Computed values

At the HSE06 hybrid DFT level, a (110) thin film of V-Pt compound VPt8 (about 12 Å thick, with Au for the outermost Pt) shows a DOS near EF (about ±0.2 eV) of 0.459 states/eV per atom.

At the HSE06 hybrid DFT level, a (101) thin film of Sr3Co2O4Cl2 (about 8 Å thick, with Ni for the outermost Co) (remark: doubtful: the run may have ended in a false, metastable or unconverged electronic or spin state) shows a DOS near EF (about ±0.2 eV) of 0.073 states/eV per atom, a degree of spin polarisation around EF of -8.34 % and a maximum site-projected spin moment of 2.390 μ_B.

At the HSE06 hybrid DFT level, the (100) surface of MgHfBi in P4/nmm (4.3 Å film) shows a DOS near EF (about ±0.2 eV) of 0.812 states/eV per atom.

At the r2SCAN+SOC level, the (010) surface plane of Ba-Ca-Zn compound BaCaZn in C2/m (6.7 Å film) shows a DOS near EF (about ±0.2 eV) of 1.110 states/eV per atom.